| compound | space group | system | theory | remark | result |
|---|---|---|---|---|---|
| AlN | Fm-3m | -1.6% biaxial strain in the (111) plane | PBE+D2 | - | energy relative to the unstrained cell 9.824 meV/atom; mean in-plane stress, positive in tension -12.12 GPa |
| ordered BaZr0.5Ti0.5O3 | Pmm2 | -0.8% uniaxial strain along [100] | rigid-ion Morse (force field) | doubtful | energy relative to the unstrained cell 0.734 meV/atom; uniaxial stress, positive in tension -2.156 GPa |
| ordered InP0.4As0.6 | Imm2 | +1.5% biaxial strain in the (010) plane, other dimensions held | PET-OMat-S (machine-learned potential) | - | energy relative to the unstrained cell 4.832 meV/atom; mean in-plane stress, positive in tension 1.748 GPa |
| half-Heusler MgCuSb | F-43m | +1.5% biaxial strain in the (001) plane, other dimensions held | PET-MAD-S 1.6 (machine-learned potential) | - | energy relative to the unstrained cell 3.999 meV/atom; mean in-plane stress, positive in tension 2.097 GPa |
| cubic V3Si | - | +1.5% biaxial strain in the (001) plane, other dimensions held | GGA-PBEsol | - | energy relative to the unstrained cell 6.800 meV/atom; mean in-plane stress, positive in tension 6.158 GPa |
| KLaSiS4 | P2_1/m | +1.2% biaxial strain in the (001) plane | GGA-PBEsol | - | energy relative to the unstrained cell 1.287 meV/atom; mean in-plane stress, positive in tension 0.741 GPa |
| WMo3Ru12 | Pmm2 | -2% uniaxial strain along [001] | PET-OMat-S (machine-learned potential) | - | energy relative to the unstrained cell 4.651 meV/atom; uniaxial stress, positive in tension -5.703 GPa |
| cubic GeTe | - | -1.5% biaxial strain in the (001) plane | GGA-PBE | doubtful | energy relative to the unstrained cell 5.921 meV/atom |